Computed values

Formula & Space group & Theory & Result & measured \\
\hline
InSnS3 & No. 162 & r2SCAN+rVV10 & theoretical density 4.46 g cm⁻³; E_compound − E_competing phases 156 meV atom⁻¹; cohesive energy per atom 3.56 eV per atom & - \\
Ti4Ta2C5 & C2/m & r²SCAN & theoretical density 8.09 g cm⁻³; E_compound − E_competing phases -24 meV atom⁻¹; cohesive energy per atom 7.55 eV per atom; D(EF) 0.32 per eV per atom & - \\
Y3Te2S2 & C2/m & r2SCAN+rVV10 & theoretical density 5.04 g cm⁻³; E_compound − E_competing phases 32 meV atom⁻¹; cohesive energy per atom 5.48 eV per atom; D(EF) 0.26 per eV per atom & - \\
Na2ZnO2 & P21/c & r²SCAN & theoretical density 3.69 g cm⁻³; E_compound − E_competing phases -4 meV atom⁻¹; cohesive energy per atom 3.40 eV per atom & - \\
Li4Sr3Ge2N6 & No. 12 & r²SCAN & theoretical density 4.46 g cm⁻³; E_compound − E_competing phases -14 meV atom⁻¹; cohesive energy per atom 3.94 eV per atom & - \\
TaSiAs & No. 129 & GGA-PBEsol & theoretical density 9.94 g cm⁻³; E_compound − E_competing phases -36 meV atom⁻¹; D(EF) 0.24 per eV per atom & - \\
Nd4Al2O9 & No. 14 & r2SCAN+rVV10 & theoretical density 5.73 g cm⁻³; E_compound − E_competing phases 52 meV atom⁻¹ & - \\
Sr2SnSe2S2 & Ama2 & r2SCAN+rVV10 & theoretical density 4.35 g cm⁻³; E_compound − E_competing phases 2 meV atom⁻¹; cohesive energy per atom 4.29 eV per atom & - \\
Ga2GeO5 & No. 58 & r²SCAN & theoretical density 4.94 g cm⁻³; E_compound − E_competing phases 14 meV atom⁻¹; cohesive energy per atom 4.94 eV per atom & density 4.98 g/cm³ \\
MgCoNi & No. 74 & revTPSS & theoretical density 6.09 g cm⁻³; D(EF) 0.78 per eV per atom & - \\
Gd2CuO4 (gadolinium copper oxide) & No. 139 & r²SCAN & theoretical density 8.22 g cm⁻³; E_compound − E_competing phases 4 meV atom⁻¹; cohesive energy per atom 6.19 eV per atom & - \\
Ba3Pd2Au3 & No. 63 & GGA-PBEsol & theoretical density 9.11 g cm⁻³; E_compound − E_competing phases 49 meV atom⁻¹; D(EF) 0.35 per eV per atom & - \\
ZrRhGa & No. 189 & r²SCAN & theoretical density 8.62 g cm⁻³; E_compound − E_competing phases -28 meV atom⁻¹; cohesive energy per atom 5.54 eV per atom; D(EF) 0.51 per eV per atom & - \\
ScZr2In & No. 139 & r²SCAN & theoretical density 6.31 g cm⁻³; E_compound − E_competing phases 30 meV atom⁻¹; cohesive energy per atom 4.75 eV per atom; D(EF) 0.74 per eV per atom & - \\
KNaLaTaO5 & No. 129 & r²SCAN & theoretical density 5.51 g cm⁻³; E_compound − E_competing phases -22 meV atom⁻¹; cohesive energy per atom 6.11 eV per atom & - \\
rutile ferrous fluoride & No. 136 & r2SCAN+U & theoretical density 4.24 g cm⁻³; E_compound − E_competing phases -193 meV atom⁻¹ & density 4.28 g/cm³ (rutile) \\
Sc4Os7Ge6 & No. 229 & r²SCAN & theoretical density 12.02 g cm⁻³; E_compound − E_competing phases 29 meV atom⁻¹; cohesive energy per atom 6.14 eV per atom; D(EF) 0.87 per eV per atom & - \\
Y3N2 & No. 166 & r²SCAN & theoretical density 5.29 g cm⁻³; E_compound − E_competing phases 31 meV atom⁻¹; cohesive energy per atom 5.92 eV per atom; D(EF) 0.40 per eV per atom & - \\
Cs2BiHgBr6 & No. 225 & r2SCAN+rVV10 & theoretical density 5.08 g cm⁻³; E_compound − E_competing phases 75 meV atom⁻¹; cohesive energy per atom 2.61 eV per atom; D(EF) 0.20 per eV per atom & - \\
YGaN2 & No. 26 & r²SCAN & theoretical density 5.37 g cm⁻³; E_compound − E_competing phases 216 meV atom⁻¹; cohesive energy per atom 5.22 eV per atom & - \\
PbAl4O7 & No. 31 & r²SCAN & theoretical density 4.37 g cm⁻³; E_compound − E_competing phases 56 meV atom⁻¹; cohesive energy per atom 6.00 eV per atom & - \\
NaAuGe & No. 62 & r²SCAN & theoretical density 8.02 g cm⁻³; E_compound − E_competing phases 45 meV atom⁻¹; cohesive energy per atom 3.08 eV per atom; D(EF) 0.24 per eV per atom & - \\
NaLu2F7 & No. 166 & r²SCAN & theoretical density 6.23 g cm⁻³; E_compound − E_competing phases 59 meV atom⁻¹; cohesive energy per atom 5.66 eV per atom & - \\
Tb2MnC4 & No. 72 & r²SCAN & theoretical density 7.41 g cm⁻³; E_compound − E_competing phases 22 meV atom⁻¹; D(EF) 0.30 per eV per atom & - \\